We ran r2SCAN ΔSCF on r2SCAN+rVV10 geometries on a surface Si atom (bonded to 3 O, and to O of the adsorbate; 1.9 Å below the adsorbate-free surface's top heavy atom) beside reacted MeCHO (turned into C2H5O2 (with OH from the slab, on Si)) on α-cristobalite SiO₂ (101) with silanol number αOH = 4.9 nm⁻² (single silanols) (0.61 nm⁻² coverage) (remark: its lab check passed, but had no case like this; other products may be lower) and found that its BE(Si 2p3/2) relative to E_vac of the surface prior to adsorption (single-line experimental calibration) is 108.48 eV, its Si 2p3/2 relative binding energy (substrate line set to zero) is -0.17 eV, its initial-state part of BE(Si 2p3/2) − BE(substrate Si 2p3/2) is -0.12 eV and its final-state contribution to the Si 2p3/2 core-level shift relative to the substrate peak is -0.05 eV.

We ran r²SCAN on the molecular N₂ interstitial defect in low-density a-InGaZnO₄ (5.53 g/cc) (Fermi level at the CBM, referenced to gas-phase N₂) (remark: a learned potential made the glass; not checked against measurements; without dispersion) and found that its σ(E_f) across void-adjacent sites for q = 0 is 0.35 eV.

We ran transition-state theory on optB88-vdW//r2SCAN+rVV10 on the reaction Ru(cymene)(chd) → C16H21Ru* + H* (by C-H scission; Ru(cymene)(chd) = (1,3-cyclohexadiene)(p-cymene)ruthenium) at a full inhibitor layer of butanethiol (bound by BuSH → C4H9S* + ½ H2; 5.7 per nm²), less one molecule per cell, on clean Ru(0001) (1.57 nm² supercell, gas pressure 10 Pa) (remark: not checked against measurements; an unconfirmed saddle; with estimated vibrations) and found that its Arrhenius activation energy of the reaction from the adsorbed state at 250 °C is 1.18 eV, its base-10 logarithm of the unimolecular rate constant from the adsorbed state in s⁻¹ at 250 °C is 1.0, its decadic logarithm of the reverse reaction rate constant, k in s⁻¹, at 250 °C is 8.8 and its log10 of the fraction of impinging molecules that react at 250 °C is -8.7.